* FeIO6Rb(11-20) surface in P312, No. 149, 5.0 Å film: r²SCAN+rVV10 computed band-gap energy 1.4 eV
* Sb4Sn3 in P-43m, No. 215, neutral antimony self-interstitial, 28-atom cell: rev-vdW-DF2 computed energy gap between occupied and unoccupied states 0.000 eV
* Pb4Se3Te in P4/mmm, P substituting for Te, 1 in 4: optB88-vdW (remark: doubtful: it includes the strain energy of another functional's geometry) substitution energy 1.3 eV
* CoIn6 in P4/mmm, neutral In vacancy (site 2 of 3), 28-atom cell: r²SCAN+rVV10 average DOS within approximately ±0.4 eV of the Fermi level 0.571 states/eV per atom
* AgO5PZr in C2/c, No. 15, arsenic dopant on a phosphorus site, 1 in 4: rSCAN computed width of the largest electronic gap close to EF 3.166 eV, computed energy gap between occupied and unoccupied states 3.166 eV
* BiCdCl6K in P312, No. 149, neutral vacancy on the chlorine sublattice, 27-atom cell: PBEsol computed width of the largest electronic gap close to EF 2.307 eV, computed energy gap between occupied and unoccupied states 0.744 eV
* brownmillerite-type C2A, rhodium dopant on a calcium site, 1 in 8: r2SCAN total spin moment ms of the cell 1 Bohr magnetons, largest atomic spin magnetic moment 0.818 Bohr magnetons
* BiGaO3(100) surface in Pnma, No. 62, 8.4 Å film: PBEsol+D3(BJ) VBM depth below vacuum 5.6 eV
* Au2Mg3Pt(110) surface in P4/mmm, No. 123, 11.2 Å film: HSE06 (remark: doubtful) average DOS within approximately ±0.2 eV of the Fermi level 0.298 states/eV per atom
* La2MgY in I-4m2, No. 119, neutral vacancy on the lanthanum sublattice (site 1 of 2), 36-atom cell: r2SCAN average outward displacement of the defect's nearest neighbors -0.063 Å, maximum change in position of a host atom 0.278 Å
* Cl4GeMn in C2/m, No. 12: LDA computed width of the largest electronic gap close to EF 2.034 eV, computed energy gap between occupied and unoccupied states 2.034 eV
* Pb3SSeTe(100) surface in C2/m, No. 12, 19.5 Å film: HSE06 computed band-gap energy 0.9 eV
* CoGa6Ni2 in P-3m1, No. 164: PBEsol heat of formation -0.3 eV/atom
* Ge2Hf2Ni(010) surface in C2/m, No. 12, 5.9 Å film: MACE-MPA-0 (machine-learned potential) surface formation energy 1.9 J m-2
* Co3Ta(10-10) surface in P63/mmc, No. 194, 8.8 Å film: PBEsol magnetization M 0.6 μ_B/atom
* CaFeIrP2 in I-4m2, No. 119, neutral vacancy on the iridium sublattice, 25-atom cell, from the pure elements: HSE06 (remark: doubtful: it includes the strain energy of another functional's geometry) energy of formation 1.8 eV